First-principles data

formula  symmetry  case  method  remark  result
zircon-type ZrSiO4  -  Mg atom occupying a Zr lattice site (MgZr), under the most favourable growth conditions for the dopant, Δμ_Mg = -5.19 eV and Δμ_Zr = -9.29 eV relative to the elemental phases  r2SCAN with HSE06 band edges  not checked against measurements  E_form at the VBM (q = 0) 5.00 eV; E_form at the VBM (q = -2) 7.13 eV; midgap formation energy 0.68 eV
yttrium aluminum garnet (Y3Al5O12)  -  Er atom occupying an Y lattice site (ErY), under the most favourable growth conditions for the dopant, Δμ_Er = -7.96 eV and Δμ_Y = -8.06 eV relative to the elemental phases  r2SCAN with HSE06 band edges  the guest's 4f shell is frozen; not checked against measurements  E_form at the VBM (q = 0) 0.00 eV; midgap formation energy 0.00 eV
HfO2  P42/nmc  interstitial Fe, with the pure elements as reservoirs  hybrid DFT (HSE06)  a lower state may be missing; an unsure finite-size correction; a hybrid suits this metal reservoir poorly; not checked against measurements  E_form at the VBM (q = +6) -12.28 eV
ordered Hf0.5Zr0.5O2  P-1  B atom occupying an O lattice site (BO), at the 2i position of the ordered alloy, a site surrounded by 1 Hf, 2 Zr and 1 O atoms at 2.20 Å on average, under growth where the defect forms most readily, with B and O chemical potentials of -0.18 and -4.2 eV relative to their elemental values  r2SCAN with HSE06 band edges  not checked against measurements  E_form at the VBM (q = +4) -9.35 eV; E_form at the VBM (q = +3) -6.75 eV; E_form at the VBM (q = +2) -3.10 eV; E_form at the VBM (q = +1) 0.37 eV; E_form at the VBM (q = 0) 4.75 eV; E_form at the VBM (q = -1) 9.18 eV
GaAl7N8  Cm  Ni on Ga's site, an ordered alloy, in the growth that favours it most, with chemical potentials relative to the elements of -0.66 eV for Ni and -0.27 eV for Ga  r2SCAN with HSE06 band edges  an unsure finite-size correction; not checked against measurements  E_form at the VBM (q = -3) 16.63 eV
2H-WSe2  P63/mmc  interstitial N, in the growth that favours it most, with chemical potentials relative to the elements of -1.03 eV for N  r2SCAN+rVV10 with HSE06 band edges  a lower state may be missing; not checked against measurements  E_form at the VBM (q = 0) 3.44 eV; E_form at the VBM (q = -1) 4.11 eV; midgap formation energy 3.36 eV
cubic Dy2O3  -  F at an interstitial site (F_i), under the most favourable growth conditions for the dopant, Δμ_F = -3.54 eV relative to the elemental phase  r2SCAN with HSE06 band edges + a polaron self-interaction correction  a lower state may be missing; the guest's 4f shell is frozen; not checked against measurements  E_form at the VBM (q = 0) 1.77 eV
BiSbTe3  P2/m  Hf atom occupying a Bi lattice site (HfBi), ordered alloy, under the most favorable growth conditions for the defect, Δμ_Hf = -2.5 eV and Δμ_Bi = -0.34 eV relative to the elemental phases  r2SCAN+rVV10 with HSE06 band edges  an unsure finite-size correction; not checked against measurements  E_form at the VBM (q = +1) 0.16 eV; midgap formation energy 0.46 eV
trigonal LiNbO3  -  Ru at an interstitial site (Ru_i), using elemental reference phases for the atomic chemical potentials  hybrid DFT (HSE06)  a lower state may be missing; a hybrid suits this metal reservoir poorly; not checked against measurements  E_form at the VBM (q = +5) -12.16 eV; E_form at the VBM (q = 0) 4.37 eV
WO3  P21/c  P atom occupying an O lattice site (PO), occupying the 4e lattice site, which has 2 tungsten nearest neighbours at 1.97 Å on average, grown to best favour this defect, with phosphorus and oxygen chemical potentials of -2.79 eV and -2.3 eV measured from their elemental values  r2SCAN with HSE06 band edges  a lower state may be missing; not checked against measurements  E_form at the VBM (q = +3) -3.54 eV
rhombohedral GeTe  -  Al at an interstitial site (Al_i), under the most favourable growth conditions for the dopant, Δμ_Al = -1.22 eV relative to the elemental phase  r2SCAN+rVV10 with HSE06 band edges  a lower state may be missing; the defect may not keep this charge in a larger cell; not checked against measurements  E_form at the VBM (q = -2) 3.78 eV
anatase TiO2  I41/amd  interstitial Ar, with the pure elements as reservoirs  hybrid DFT (HSE06)  a lower state may be missing; not checked against measurements  E_form at the VBM (q = 0) 6.12 eV
wurtzite InN  P63mc  Sb on In's site, with chemical potentials relative to the elements of -0.5 eV for Sb and 0 eV for In  r2SCAN with HSE06 band edges  an unsure finite-size correction; not checked against measurements  E_form at the VBM (q = +2) -1.12 eV; midgap formation energy -0.44 eV
α-SnO  P4/nmm  Mg at an interstitial site (Mg_i), under the most favourable growth conditions for the dopant, Δμ_Mg = -3.13 eV relative to the elemental phase  r2SCAN+rVV10 with HSE06 band edges  an unsure finite-size correction; a lower state may be missing; not checked against measurements  E_form at the VBM (q = +2) 3.71 eV; E_form at the VBM (q = +1) 3.85 eV; midgap formation energy 3.99 eV
B-Ta2O5  C2/c  Br on O's site, on the 4e site with 2 Ta neighbours at a mean 1.91 Å, in the growth that favours it most, with chemical potentials relative to the elements of -1.44 eV for Br and -4.29 eV for O  r2SCAN with HSE06 band edges  not checked against measurements  E_form at the VBM (q = +3) -3.68 eV; E_form at the VBM (q = +2) -2.69 eV; E_form at the VBM (q = +1) -1.84 eV; midgap formation energy 0.53 eV
In3AlAs4  P-43m  P on In's site, an ordered alloy, in the growth that favours it most, with chemical potentials relative to the elements of -0.24 eV for P and -0.72 eV for In  r2SCAN+rVV10 with HSE06 band edges  not checked against measurements  E_form at the VBM (q = +2) 0.70 eV; E_form at the VBM (q = +1) 1.28 eV; E_form at the VBM (q = 0) 2.15 eV; E_form at the VBM (q = -1) 3.61 eV; midgap formation energy 1.74 eV
GeSi3  P-4m2  interstitial Zn, an ordered alloy, in the growth that favours it most, with chemical potentials relative to the elements of 0 eV for Zn  r2SCAN with HSE06 band edges  a lower state may be missing; not checked against measurements  E_form at the VBM (q = +2) 1.75 eV; E_form at the VBM (q = +1) 1.91 eV; E_form at the VBM (q = 0) 2.38 eV; midgap formation energy 2.38 eV
ZnTe  F-43m  Ta at an interstitial site (Ta_i), under the most favourable growth conditions for the dopant, Δμ_Ta = 0 eV relative to the elemental phase  r2SCAN+rVV10 with HSE06 band edges  a lower state may be missing; not checked against measurements  E_form at the VBM (q = +2) 1.75 eV; E_form at the VBM (q = +1) 3.02 eV; E_form at the VBM (q = 0) 4.79 eV; E_form at the VBM (q = -1) 7.03 eV; midgap formation energy 4.07 eV
diamond-cubic Ge  -  B substitutional (BGe), under the most favourable growth conditions for the dopant, Δμ_B = -0.02 eV and Δμ_Ge = 0 eV relative to the elemental phases  r2SCAN with HSE06 band edges  an unsure finite-size correction; not checked against measurements  E_form at the VBM (q = -1) 1.09 eV; midgap formation energy 0.71 eV
cubic perovskite SrTiO3  -  Mo at an interstitial site (Mo_i), using elemental reference phases for the atomic chemical potentials  hybrid DFT (HSE06)  a lower state may be missing; an unsure finite-size correction; a hybrid suits this metal reservoir poorly; not checked against measurements  E_form at the VBM (q = +6) -8.45 eV
As2Se3  C2/m  S atom occupying a Se lattice site (SSe), 4i lattice site bonded to 3 As, mean bond length 2.64 Å, best-case growth environment, elemental-referenced chemical potentials of -0.36 eV (S) and -0.2 eV (Se)  r2SCAN+rVV10 with HSE06 band edges  not checked against measurements  E_form at the VBM (q = +2) 0.51 eV; E_form at the VBM (q = 0) 0.14 eV; E_form at the VBM (q = -2) 1.89 eV; midgap formation energy 0.14 eV
ZnInGaO4  R3m  Hf atom occupying a Zn lattice site (HfZn), under the most favourable growth conditions for the dopant, Δμ_Hf = -5.26 eV and Δμ_Zn = -0.21 eV relative to the elemental phases  r2SCAN with HSE06 band edges  not checked against measurements  E_form at the VBM (q = +2) -4.70 eV; midgap formation energy -1.67 eV
polar orthorhombic ZrO2  -  Ni atom occupying a Zr lattice site (NiZr), under the most favourable growth conditions for the dopant, Δμ_Ni = -1.31 eV and Δμ_Zr = -8.99 eV relative to the elemental phases  r2SCAN with HSE06 band edges  an unsure finite-size correction; not checked against measurements  E_form at the VBM (q = -4) 15.85 eV
cubic CaF2  -  As atom occupying a F lattice site (AsF), using elemental reference phases for the atomic chemical potentials  hybrid DFT (HSE06)  not checked against measurements  E_form at the VBM (q = 0) 10.84 eV; E_form at the VBM (q = -1) 17.04 eV; E_form at the VBM (q = -2) 24.09 eV
rutile GeO2  P42/mnm  H at an interstitial site (H_i), under the most favourable growth conditions for the dopant, Δμ_H = -0.71 eV relative to the elemental phase  r2SCAN with HSE06 band edges + a hydrogenic model with r2SCAN's band mass  not checked against measurements  E_form at the VBM (q = 0) 2.25 eV
β-Si3N4  P63/m  Au atom occupying a Si lattice site (AuSi), under the most favourable growth conditions for the dopant, Δμ_Au = 0 eV and Δμ_Si = -1.6 eV relative to the elemental phases  r2SCAN with HSE06 band edges  not converged with the cell's size; an unsure finite-size correction; not checked against measurements  E_form at the VBM (q = -3) 16.66 eV
zincblende BP  F-43m  Sn atom occupying a P lattice site (SnP), under the most favourable growth conditions for the dopant, Δμ_Sn = 0 eV and Δμ_P = -0.7 eV relative to the elemental phases  r2SCAN with HSE06 band edges  not checked against measurements  E_form at the VBM (q = 0) 3.33 eV; E_form at the VBM (q = -1) 4.03 eV; midgap formation energy 3.05 eV
sapphire (Al2O3)  -  P at an interstitial site (P_i), under the most favourable growth conditions for the dopant, Δμ_P = 0 eV relative to the elemental phase  r2SCAN with HSE06 band edges  a lower state may be missing; not converged with the cell's size; not checked against measurements  E_form at the VBM (q = +2) 0.95 eV; E_form at the VBM (q = +1) 4.86 eV; E_form at the VBM (q = -1) 16.10 eV; E_form at the VBM (q = -2) 23.73 eV; E_form at the VBM (q = -3) 30.23 eV
2H-WS2  P63/mmc  H on S's site, in the growth that favours it most, with chemical potentials relative to the elements of -0.71 eV for H and -1.37 eV for S  r2SCAN+rVV10 with HSE06 band edges  the defect may not keep this charge in a larger cell; not checked against measurements  E_form at the VBM (q = -3) 7.45 eV
2H-MoTe2  -  C at an interstitial site (C_i), under the most favourable growth conditions for the dopant, Δμ_C = 0 eV relative to the elemental phase  r2SCAN+rVV10 with HSE06 band edges  a lower state may be missing; not checked against measurements  E_form at the VBM (q = +2) 1.99 eV; E_form at the VBM (q = +1) 2.33 eV; E_form at the VBM (q = 0) 2.69 eV; E_form at the VBM (q = -1) 4.02 eV; midgap formation energy 2.69 eV
2H-MoS2  P63/mmc  Gd on Mo's site, in the growth that favours it most, with chemical potentials relative to the elements of -6.14 eV for Gd and -2.97 eV for Mo  r2SCAN+rVV10 with HSE06 band edges  the defect may not keep this charge in a larger cell; the guest's 4f shell is frozen; not checked against measurements  E_form at the VBM (q = +1) 5.00 eV
A-type La2O3  -  Se atom occupying an O lattice site (SeO), 1a Wyckoff site, 6 La + 6 O neighbours at a mean 2.94 Å, growth conditions most favourable to the defect, Δμ_Se = -0.25 eV, Δμ_O = -1.69 eV  r2SCAN with HSE06 band edges  not checked against measurements  E_form at the VBM (q = 0) 1.81 eV; midgap formation energy 1.81 eV